{"compound": "P-3m1 PdTe2(0001) on R-3m NiBr2(0001)", "method": "r2SCAN+rVV10", "remark": "this method failed a lab check: work of separation", "interfacial work of separation [J m⁻²]": 0.24}
{"compound": "CaGa₄O₇ (201̄)/GeSe (100) heterojunction", "method": "r2SCAN+rVV10 with HSE06 band edges", "valence-band offset (film minus the substrate) [eV]": -2.73, "conduction-band offset (film minus the substrate) [eV]": 0.42}
{"compound": "Fm-3m CaO(100) on I-42d CdGeAs2(110)", "method": "r2SCAN+rVV10", "interfacial work of separation [J m⁻²]": 0.45, "shortest distance across the interface [angstrom]": 1.90, "interface dipole barrier [eV]": -1.57}
{"compound": "In₂AsP (110)–LaRu₂ interface", "method": "r2SCAN with HSE06 band edges", "remark": "this method failed its lab check", "n-SBH [eV]": -0.29, "p-SBH [eV]": 1.04}
{"compound": "CdS (0001)–HfIr₃ interface", "method": "r2SCAN", "interfacial energy γ [J m⁻²]": 1.19}
{"compound": "largely disordered HfY gate on a-HfO₂, with 7 interfacial O atoms per nm²", "method": "r2SCAN with HSE06 band edges", "remark": "a learned potential made the glass; doubtful", "p-SBH [eV]": 4.627}
{"compound": "La₀.₅Bi₀.₅ScO₃/SrHfO₃ grown on CaZrO₃(001)", "method": "a dielectric-dependent hybrid + SOC", "remark": "this method failed a lab check: barrier for electrons", "conduction-band offset (second layer minus the first layer) [eV]": 1.190}
{"compound": "P4/mmm MnGa(110) on P-3m1 CaMg2Sb2(0001)", "method": "r2SCAN+rVV10 with HSE06 band edges", "remark": "this method failed a lab check: a barrier's change between two metals on one substrate", "n-SBH [eV]": 0.62, "p-SBH [eV]": 0.55}